Cu (Fm3̄m), ordered alloy with Zr on 1 of 16 Cu sites, neutral Cu₁₅Zr cell of space group Fmmm, uniaxial tension along [110], other stress components relaxed / r2SCAN meta-GGA / bond length d of the most stretched Cu–Cu pair at a tensile strain of 6.2%: 2.719 angstrom / bond length d of the most stretched Cu–Cu pair at a tensile strain of 7.5%: 2.766 angstrom / bond length d of the most stretched Cu–Cu pair at a tensile strain of 10%: 2.853 angstrom